Calculated properties

## GaB2 in P6/mmm
r2SCAN-L results
theoretical band gap: 0.00 eV

## CaHg2ZnS4 in P3m1
r2SCAN results
formation energy: -0.84 eV per atom

## chalcopyrite copper aluminum disulfide in I-42d
HSE06+BSE results
refractive index at 589 nm with excitons: 2.562
observed: refractive index 2.4 (chalcopyrite)

## V6WPt in I4/mmm
HSE06 results
elastic constant C33: 421.9 GPa
elastic constant C44: 63.79 GPa
Poisson's ratio (Hill average): 0.339
longitudinal speed of sound in a polycrystal: 5.893 km/s
transverse speed of sound in a polycrystal: 2.912 km/s
elastic Debye temperature: 409.3 K

## CoKO2 in P4/nmm
r2SCAN results
remark: not the ground state
magnetic moment: 1.00 μB per atom

## MgGa2S3Se in P1
SevenNet-l3i5 (machine-learned potential) results
remark: without LO-TO splitting
highest zone-center phonon: 341 cm⁻¹

## Ba4InGa5Si2 in Imm2
optB86b-vdW results
remark: doubtful: it includes the strain energy of another functional's geometry
formation energy: -0.48 eV per atom

## Ni2LaMgSi2 in P-3m1
r2SCAN results
volume: 17.0 Å³ per atom

## PtWZr6 in I4/mmm, uniaxial ε_[110] = -2.4%, ε⊥ = 0
r2SCAN results
lowest optical phonon at the zone centre (negative if imaginary): 102.0 cm⁻¹

## Al2SbAs in P4/mmm
HSE06 results
theoretical band gap: 0.00 eV

## GaAlBaPo4 in I222
HISS results
lowest optical phonon at the zone centre (negative if imaginary): 22.56 cm⁻¹

## In2Ba in Imma, +1.5% biaxial (001) strain at constant perpendicular cell length
PBEsol results
remark: without LO-TO splitting
highest zone-center phonon: 136 cm⁻¹